Calculated properties

compound  symmetry  theory  remark  E_mix (ref. Ti3MoN2 and Hf3MoN2, both Imm2) [meV/atom]
ordered Hf2.5Ti0.5MoN2  C2  optB88-vdW  doubtful: it includes the strain energy of another functional's geometry  9.104